{"formula": "L12-ordered NiPd₃", "xc": "DFT (PBE)", "N(E) within ~0.4 eV of E_F [states/eV per atom]": 1.521, "near-E_F spin polarization [%]": -40.15, "largest single-site spin moment (m_max) [μB]": 0.796}
{"formula": "Ga₄GeS₈ (110)", "sg": "C2/m", "case": "3.5 Å film", "xc": "DFT (PBE)", "remark": "doubtful: the cells may differ in a second way, such as a distortion that only some of them made, so their differences needn't come from the stated change", "ionisation energy [eV]": 6.36}
{"formula": "KNaNiF₆", "sg": "F-43m", "xc": "PBE+U", "CBM effective mass [m_0]": 2.36}
{"formula": "W₆Cr₇ (10-11)", "sg": "R-3m", "case": "4.1 Å film", "xc": "DFT (PBE)", "remark": "doubtful", "specific surface energy [J/m²]": 3.42}
{"formula": "SnSiO₄ (010)", "sg": "P2₁/c", "case": "9.1 Å film", "xc": "PBEsol+D3", "electron affinity [eV]": 5.82}
{"formula": "RbKH2In2B2P4O18", "sg": "P1", "xc": "SevenNet-l3i5 (machine-learned potential)", "V/N [Å^3/atom]": 12.8}
{"formula": "CoNi₃", "sg": "I4/mmm", "xc": "MEAM (force field)", "K_0 [GPa]": 195}
{"formula": "WVO₄ (100)", "sg": "Cmmm", "case": "6.6 Å film", "xc": "r2SCAN meta-GGA", "remark": "not the ground state", "N(E) within ~0.2 eV of E_F [states/eV per atom]": 0.339, "near-E_F spin polarization [%]": 62.39, "largest single-site spin moment (m_max) [μB]": 1.037}
{"formula": "L12 Fe3Ni", "sg": "Pm-3m", "case": "(111) surface, 10.0 Å film", "xc": "DFT (PBEsol)", "average nearest-neighbor distance [Å]": 2.456, "slab thickness between the outermost nuclei [Å]": 8.169, "minimum nearest-neighbour distance [Å]": 2.454}
{"formula": "LaRu₂P₂ (101)", "sg": "I4/mmm", "case": "11.3 Å film", "xc": "DFT (PBEsol)", "N(E) within ~0.2 eV of E_F [states/eV per atom]": 0.675}
{"formula": "PbSnTe₂", "sg": "P4/mmm", "xc": "r2SCAN meta-GGA", "V/N [Å^3/atom]": 33.7}
{"formula": "beta-Ge₃N₄", "case": "neutral Vac_N (site 1 of 2), 28-atom cell", "xc": "optB86b-vdW", "remark": "doubtful", "net spin magnetization integrated over the cell [μB]": 0.480, "largest single-site spin moment (m_max) [μB]": 0.080}